First-principles data

formula & system & method & remark & reacting Hf-N distance at the transition state [Å] & reacting N-W distance at the transition state [Å] \\
\hline
bare W(110) & reaction Hf(NMe2)4 → Hf(NMe2)3* + NMe2* (Hf(NMe2)4 = tetrakis(dimethylamido)hafnium) at a full inhibitor layer of benzoic acid (bound by PhCOOH → C7H5O2* + ½ H2; 2.0 per nm²), 1.48 nm² cell & r2SCAN+rVV10 & the inhibitors move aside, over an unknown barrier & 2.66 & 2.64 \\